DFT results

Calculations on C13H10ClNO3S in P-1 with r²SCAN+rVV10 yield a compression modulus of 14 GPa.

With r²SCAN, we obtain for CaCu4Ag in F-43m a compression modulus of 100 GPa.

Calculations on Y3Pd2Au3 in P-62m with r²SCAN yield a compression modulus of 99 GPa.

With r²SCAN, we obtain for CaRhN in P4/mmm a compression modulus of 113 GPa.

Calculations on URu2Al10 in Cmcm with r²SCAN yield a compression modulus of 123 GPa.

Calculations on Mg5MnAu6 in Immm with r²SCAN yield a compression modulus of 96 GPa.

Calculations on ScAlB4 in Cmmm with r²SCAN yield a compression modulus of 192 GPa.

Calculations on CuMnAsO6 in P-31c with r²SCAN+U yield a compression modulus of 176 GPa.

Calculations on ZrCl in R-3m with r²SCAN+rVV10 yield a compression modulus of 44 GPa.

With r²SCAN, we obtain for CuScW2O8 in P-1 a compression modulus of 115 GPa.

Calculations on Sc6Pt5In in Cmmm with r²SCAN yield a compression modulus of 130 GPa.

With r²SCAN, we obtain for SrZrZn4 in P6/mmm a compression modulus of 65 GPa.